Computed values

Formula & Case & Method & Remark & Result \\
\hline
pristine α-quartz SiO$_2$(0001) reconstructed to close the surface with siloxane bridges & reaction ZrCl4 → ZrCl3* + Cl* (dissociative adsorption), computational cell spanning 1.44 nm^2 & HSE06-D3(BJ)//r2SCAN+rVV10 & another bond may react more easily; may be largely strain; one edge is a state of the slab's back & calculated thin-slab band gap including surface states with the products adsorbed 5.69 eV \\
β-Si$_3$N$_4$(0001) surface with 6.0 NH$_2$/nm² and 6.0 NH/nm² & reaction N-H* + N-Ti(NMe2)3* → (N)2Ti(NMe2)2* + HNMe2 (later ligand exchange; following N-H* + Ti(NMe2)4 → N-Ti(NMe2)3* + HNMe2; the grafted Ti is bonded to one NH of the surface), computational cell spanning 1.50 nm^2 & r2SCAN+rVV10 & may be largely strain & calculated electronic gap of the thin slab model with its surface states following the reaction and release of any volatile product 2.80 eV \\